cubic Zr2SrPbO6 (Fm-3m, No. 225) by PBEsol0 => calculated electronic band gap 5.06 eV
trigonal CuScTe2 (P3m1, No. 156), +2% uniaxial deformation along [11-20] by DFT-PBE => calculated electronic band gap 0.17 eV